Calculated properties

Compound & Symmetry & Case & Theory & Remark & Result \\
\hline
α-cristobalite SiO$_{2}$(101) slab with 4.9 Si-H terminations per nm² of surface & - & MoCl5 adsorbed, in-plane cell area 1.63 nm² & transition-state theory on r2SCAN+rVV10 & not checked against measurements & log10(k$_{des}$/s⁻¹) for molecular desorption at 150 °C 12.6 \\
B1 Ni4 Y1 & #191 & r²SCAN geometry & PBEsol + Boltzmann transport with a constant mean free path & the same calculation in r2SCAN missed its lab check; a component's sign depends on the scattering that is assumed; so anisotropic that a polycrystal's value can lie far from the mean & ordinary Hall coefficient for B ∥ a and ω$_{cτ}$ ≪ 1 at 295 K (R$_{H}$ < 0 for electrons) 0.584 ×10⁻¹⁰ m³/C; low-field ordinary Hall coefficient R$_{H}$ at 295 K for B ∥ c 0.191 ×10⁻¹⁰ m³/C; direction-averaged ordinary low-field Hall coefficient R$_{H}$ at 295 K (negative for electrons) 0.453 ×10⁻¹⁰ m³/C \\
diamond cubic Si & #227 & interstitial Rh, charge 0, spin 1/2, about C2v symmetry, nucleus: Si with 4 Si at 2.36 to 2.39 Å and 1 Rh at 2.73 Å, 2.73 Å from the atom with the most spin, mean of 4 alike & DD-PBE0 on HSE06 geometries & sensitive to the k-mesh & net unpaired spin inside the atomic Voronoi polyhedron 0.022 electrons \\
ZB InP & - & H replacing P, neutral, off-site H, vacancy–interstitial-like, defect concentration 1×10²⁰ cm⁻³ & PBEsol (partly with r2SCAN force constants) + T-matrix and Boltzmann transport & the same calculation in r2SCAN missed its lab check & lattice thermal conductivity κ$_{L}$ at 300 K in the mass-only approximation for defect scattering 45.4 W/m·K; κ$_{L}$ (300 K, defect IFC perturbation only) 14.7 W/m·K \\
Si2 Ti1 & #70 & interstitial C, a < b < c axis setting & r2SCAN + defect scattering theory & not checked against measurements & isotropic average of the dilute-limit defect resistivity per at.% 14.7 μΩ cm per at.%; residual resistivity increase per at.% of defects along [100], dilute limit 10.5 μΩ cm per at.%; dρ_0,b/dc (c → 0) 12.8 μΩ cm per at.%; residual resistivity increase per at.% of defects along [001], dilute limit 20.7 μΩ cm per at.% \\
hydrogen interstitial defect in a-In-Ga-O, In/Ga = 1/1 & - & model 7 (180 atoms/cell) & HSE06 & a learned potential made the glass; the activation energy is too high, to judge by measurements & percolation barrier for migration, referenced to the deepest site, charge +1 1.72 eV \\
gas-phase reaction Si(OMe)3(hfac) → Si(OMe)3 + hfac & - & hfac: hexafluoroacetylacetonato & PBE0-D3(BJ) & not checked against measurements & bond dissociation enthalpy at 298 K 441.8 kJ mol⁻¹; entropy of reaction, ΔS$_{rxn}$ (T = 298 K, P = 1 bar) 215 J/(mol K) \\
α-Al$_{2}$O$_{3}$ & #167 & Bi replacing Al, charge 0, atom: O with 3 Al at 1.80 to 1.93 Å, 1 Bi at 2.15 Å and 1 O at 2.30 Å, 2.1 Å from the defect & r²SCAN & - & QTAIM atomic charge of O in the ground state -1.57 e; defect-induced change in the Bader charge on oxygen 0.10 e \\
Ga1 N1 & #186 & H interstitial at an a-type TED, Burgers vector 1/3⟨11-20⟩, line along [0001], glide plane (1-100), core structure: 5/7 ring, one defect per 10.4 Å of line & HSE06 on r2SCAN geometries & not checked against measurements & lowest-formation-energy charge state in the dislocation core, E$_{F}$ − E$_{V}$ = 51% of E$_{g}$ 0.00 e; equilibrium charge state q in the bulk for E$_{F}$ = E$_{VBM}$ + 51% of E$_{g}$ 1 e; Fermi level above the bulk VBM at which the defect at the core changes between charge states 0 and -1 2.11 eV; (+1/-1) transition level above the bulk valence band maximum for the defect in bulk material 2.83 eV \\
O interstitial in low-density amorphous InGaZnO$_{4}$ (5.53 g/cm³) & - & at a site where it rests at charge 0 as a peroxide ion, with O bonded to Zn at 2.05 Å, Zn at 2.05 Å, Zn at 2.35 Å, and O bonded to Zn at 2.14 Å, In at 2.20 Å, In at 2.26 Å, Fermi level at the conduction band minimum, against ½O2 & DD-PBE0 & a learned potential made the glass; not checked against measurements, and a related check on crystals missed; one site in one model & E$_{f}$ (q = 0) 1.06 eV; E$_{f}$ (q = -2) -1.85 eV \\
In-Ga-Zn oxide (amorphous, 5:1:6 metal atomic ratio) & - & O atom (bonded to 1 In and 3 Zn; 2.57 Å from the defect) at interstitial H (charge -1; as H on metal; nearest metals Zn at 1.9 Å, In at 2.0 Å, In at 2.2 Å, Zn at 3.2 Å and Ga at 3.3 Å) & LAK on r2SCAN geometries & such values missed their lab check; a learned potential made the glass; usually not the lowest form at this charge & NQCC C_Q for ¹⁷O -2.70 MHz \\
RuO(CH2CHCH2) adsorbed on Ru(0001) & - & - & rev-vdW-DF2 & - & shortest adsorbate-surface Ru-Ru bond length 2.36 angstrom; shortest C–Ru bond length between adsorbate and surface 2.25 angstrom; shortest O–Ru bond length between adsorbate and surface 1.98 angstrom; longest carbon-carbon bond length in the adsorbate 1.46 angstrom; internal Ru-C bond length of the adsorbate 2.08 angstrom; internal Ru-O bond length of the adsorbate 1.83 angstrom \\
Sm-substituted polar orthorhombic HfO$_{2}$ with Sm on 18.8% of cation sites and 4.69% of the O sites vacant to compensate it & - & zero stress, one Hf$_{26}$Sm$_{6}$O$_{61}$ special quasirandom structure (SQS) & r2SCAN+rVV10 & the polar phase is strongly distorted & crystal volume per cation-sublattice site 34.49 Å3; mean polar displacement of the anions from their fluorite sites 0.184 angstrom \\
α-Ge & - & substitutional Nb impurity & G₀W₀@r2SCAN + r2SCAN relaxation energies & an unsure finite-size correction; spin-orbit coupling matters here, and is left out; less sure for a partly filled d or f shell; not converged with the cell's size; not checked against measurements & (+/0) level relative to the valence band maximum 0.25 eV \\
gaseous WO2H⁻ & - & singlet, anion of: hydridodioxotungsten & ωB97X-D3(BJ) & a ground state's spin is unsure & Hirshfeld charge on W 0.17 e; Hirshfeld charge on each O atom -0.49 e; Hirshfeld charge on H -0.19 e \\
gas-phase reaction MgCl → Mg + Cl & - & - & PBE0-D3(BJ) & not checked against measurements & bond dissociation enthalpy at 298 K 322.9 kJ mol⁻¹; entropy of reaction, ΔS$_{rxn}$ (T = 298 K, P = 1 bar) 80 J/(mol K) \\
the reaction CH2CCHC* → CHCCHC* + H* on Ni(111) & - & - & rev-vdW-DF2 & this method missed its lab check & reaction barrier measured from the adsorbed reactant 0.58 eV \\
Si$_{0.5}$Ge$_{0.5}$(100)-(2×1):H surface (one H on each dimer atom) with 19.6 O per nm² then adsorbed & - & reaction 1/2 O2(g) → O(surface), 1.23 nm² slab cell & rev-vdW-DF2//r2SCAN+rVV10 & r2SCAN+rVV10 missed its lab check on metals; a rebuilt layer, which a real surface needn't reach; one random arrangement of the alloy & mean energy of reaction for building up this coverage from zero -3.61 eV; mean reaction energy between 13.1 nm⁻² and this coverage -3.44 eV \\
GeH$_{4}$ in solid form & - & molecular solid, space group P212121, 4 formula units in the primitive cell & rev-vdW-DF2 & this method missed its lab check on differences between like compounds & zero-point energy change on sublimation -2.6 kJ mol⁻¹ \\
borophosphosilicate glass with three B and two P to 14 Si (modelled as Si28B6P4O75) & - & one H2O molecule, at one cell's bottleneck, in a ring of 7 Si, 1 B, 3 P and 11 O atoms, centred 2.12 Å from the nearest atom of the undisturbed glass, closest contact H to O 1.80 Å & r2SCAN on r2SCAN+rVV10 geometries & not checked against measurements; the glass is a bond-switching model & percolation barrier for permeation through the glass, measured from the free gas 0.05 eV; E$_{a}$ for diffusion (highest transition state on the easiest route through the glass vs. the most stable site) 0.89 eV \\
process GeF$_{4}$(g) + e⁻ → GeF$_{3}$(g) + F⁺(g) + 2e⁻ & - & - & B2GP-PLYP-D3(BJ)//ωB97X-D3(BJ) & not checked against measurements & 0 K thermochemical limit for the reaction 22.65 eV \\
amorphous Si3N4 with 4.3 NH2 and 4.3 NH per nm² & - & reaction Ru(tmm)(CO)3 → RuC7H6O3(NH2)* (in which the surface's Si-N bond parts, with what it took from the surface in brackets; Ru(tmm)(CO)3 = tricarbonyl(trimethylenemethane)ruthenium), 1.16 nm² cell & r2SCAN+rVV10 & not checked against measurements; its edge-sharing tetrahedra may be unusually reactive; one patch of a glass that a learned potential made; the slab has a lower form & ΔE$_{rxn}$ (separated reactants → adsorbed products) -0.61 eV \\
gas-phase reaction GeMe(NH2)3 → Ge(NH2)3 + Me & - & - & ωB97M(2)//PBE0-D3(BJ) & - & bond dissociation enthalpy at 298 K 333.2 kJ mol⁻¹ \\
cerium-doped tetragonal-phase ZrO$_{2}$ (P42/nmc), doping level 9.38% of cation sites & - & zero stress, one Zr$_{29}$Ce$_{3}$O$_{64}$ special quasirandom structure (SQS) & HSE06 & not checked against measurements & mean electronic dielectric constant 4.83 \\